r2SCAN + SOC gives C10H10Cd2N4O10 in P21/c a spin-orbit-induced spin splitting in the valence band of 0.00 meV, a valence-band spin-splitting coefficient α of 0.00 eV Å, a spin-splitting energy ΔE (CB) of 0.00 meV and a k-linear conduction-band spin-splitting coefficient of 0.00 eV Å.
r2SCAN + SOC gives thortveitite-type Cd2V2O7 a spin-orbit-induced spin splitting in the valence band of 0.00 meV, a valence-band spin-splitting coefficient α of 0.00 eV Å, a spin-splitting energy ΔE (CB) of 0.00 meV and a k-linear conduction-band spin-splitting coefficient of 0.00 eV Å.
r2SCAN + SOC predicts that C5H8O7P2S2 in C2/c has a spin-orbit-induced spin splitting in the valence band of 0.00 meV, a valence-band spin-splitting coefficient α of 0.00 eV Å, a spin-splitting energy ΔE (CB) of 0.00 meV and a k-linear conduction-band spin-splitting coefficient of 0.00 eV Å.
r2SCAN + SOC gives Cs2RbF3 in I4/mmm a spin-orbit-induced spin splitting in the valence band of 0.00 meV, a valence-band spin-splitting coefficient α of 0.00 eV Å, a spin-splitting energy ΔE (CB) of 0.00 meV and a k-linear conduction-band spin-splitting coefficient of 0.00 eV Å.
r2SCAN + SOC predicts that C2H9N4O4PS in P-1 has a spin-orbit-induced spin splitting in the valence band of 0.00 meV, a valence-band spin-splitting coefficient α of 0.00 eV Å, a spin-splitting energy ΔE (CB) of 0.00 meV and a k-linear conduction-band spin-splitting coefficient of 0.00 eV Å.
r2SCAN + SOC predicts that Cs2BeSiS4 in Fddd has a spin-orbit-induced spin splitting in the valence band of 0.00 meV, a valence-band spin-splitting coefficient α of 0.00 eV Å, a spin-splitting energy ΔE (CB) of 0.00 meV and a k-linear conduction-band spin-splitting coefficient of 0.00 eV Å.
r2SCAN + SOC gives C16H9N3O2S2 in P2_1 a spin-orbit-induced spin splitting in the valence band of 0.00 meV and a spin-splitting energy ΔE (CB) of 0.00 meV.
r2SCAN + SOC predicts that C15H30O4 in P1 has a spin-orbit-induced spin splitting in the valence band of 0.00 meV and a spin-splitting energy ΔE (CB) of 0.00 meV.
r2SCAN + SOC gives RbAuPSe2S in C2/m a spin-orbit-induced spin splitting in the valence band of 0.00 meV, a valence-band spin-splitting coefficient α of 0.00 eV Å, a spin-splitting energy ΔE (CB) of 0.00 meV and a k-linear conduction-band spin-splitting coefficient of 0.00 eV Å.
r2SCAN + SOC gives YSbO4 in P-1 a spin-orbit-induced spin splitting in the valence band of 0.00 meV, a valence-band spin-splitting coefficient α of 0.00 eV Å, a spin-splitting energy ΔE (CB) of 0.00 meV and a k-linear conduction-band spin-splitting coefficient of 0.00 eV Å.
r2SCAN + SOC gives Cs2RbIF6 in P-1 a spin-orbit-induced spin splitting in the valence band of 0.00 meV, a valence-band spin-splitting coefficient α of 0.00 eV Å, a spin-splitting energy ΔE (CB) of 0.00 meV and a k-linear conduction-band spin-splitting coefficient of 0.00 eV Å.
r2SCAN + SOC predicts that BaSiP2 in I-42d has a spin-orbit-induced spin splitting in the valence band of 0.00 meV, a valence-band spin-splitting coefficient α of 0.05 eV Å and a spin-splitting energy ΔE (CB) of 0.00 meV.
r2SCAN + SOC gives C12H12O2 in P2_1/c a spin-orbit-induced spin splitting in the valence band of 0.00 meV, a valence-band spin-splitting coefficient α of 0.00 eV Å, a spin-splitting energy ΔE (CB) of 0.00 meV and a k-linear conduction-band spin-splitting coefficient of 0.00 eV Å.
r2SCAN + SOC predicts that NaRaSb in P-62m has a spin-orbit-induced spin splitting in the valence band of 0.00 meV and a spin-splitting energy ΔE (CB) of 0.00 meV.
r2SCAN + SOC predicts that LiMnO4 in Cmcm has a spin-orbit-induced spin splitting in the valence band of 0.00 meV, a valence-band spin-splitting coefficient α of 0.00 eV Å, a spin-splitting energy ΔE (CB) of 0.00 meV and a k-linear conduction-band spin-splitting coefficient of 0.00 eV Å.
r2SCAN + SOC predicts that K2PbSeS in P2_1/m has a spin-orbit-induced spin splitting in the valence band of 0.00 meV, a valence-band spin-splitting coefficient α of 0.00 eV Å, a spin-splitting energy ΔE (CB) of 0.00 meV and a k-linear conduction-band spin-splitting coefficient of 0.00 eV Å.
r2SCAN + SOC predicts that TlBi2InO6 in R3 has a spin-orbit-induced spin splitting in the valence band of 13 meV and a spin-splitting energy ΔE (CB) of 95 meV.
r2SCAN + SOC gives C16H20F12O4 in P-1 a spin-orbit-induced spin splitting in the valence band of 0.00 meV, a valence-band spin-splitting coefficient α of 0.00 eV Å, a spin-splitting energy ΔE (CB) of 0.00 meV and a k-linear conduction-band spin-splitting coefficient of 0.00 eV Å.
r2SCAN + SOC gives SrCu2SiSe4 in I222 a spin-orbit-induced spin splitting in the valence band of 0.00 meV, a valence-band spin-splitting coefficient α of 0.08 eV Å, a spin-splitting energy ΔE (CB) of 0.00 meV and a k-linear conduction-band spin-splitting coefficient of 0.06 eV Å.
r2SCAN + SOC predicts that RbUNbO6 in Imma has a spin-orbit-induced spin splitting in the valence band of 0.00 meV, a valence-band spin-splitting coefficient α of 0.00 eV Å, a spin-splitting energy ΔE (CB) of 0.00 meV and a k-linear conduction-band spin-splitting coefficient of 0.00 eV Å.
r2SCAN + SOC predicts that wittichenite BiCu3S3 has a spin-orbit-induced spin splitting in the valence band of 8 meV, a valence-band spin-splitting coefficient α of 0.06 eV Å, a spin-splitting energy ΔE (CB) of 120 meV and a k-linear conduction-band spin-splitting coefficient of 1.7 eV Å.
r2SCAN + SOC predicts that Rb2Na2ThTe4 in C2/m has a spin-orbit-induced spin splitting in the valence band of 0.00 meV, a valence-band spin-splitting coefficient α of 0.00 eV Å, a spin-splitting energy ΔE (CB) of 0.00 meV and a k-linear conduction-band spin-splitting coefficient of 0.00 eV Å.
r2SCAN + SOC predicts that RbLi2AsS4 in I-42m has a spin-orbit-induced spin splitting in the valence band of 16 meV and a spin-splitting energy ΔE (CB) of 0.00 meV.
r2SCAN + SOC predicts that CaNb10O18 in Pc has a spin-orbit-induced spin splitting in the valence band of 0.00 meV and a spin-splitting energy ΔE (CB) of 0.00 meV.